First-principles data

LAK on r2SCAN geometries predicts that a Ga atom (bonded to 4 O at 1.85 to 1.93 Å) in amorphous InGaZnO4 generated with a cooling rate of 3 K/ps (melt-quench model no. 2, without defects) (remark: such values missed their lab check; a learned potential made the glass) has a C_Q(⁷¹Ga) of 33.5 MHz.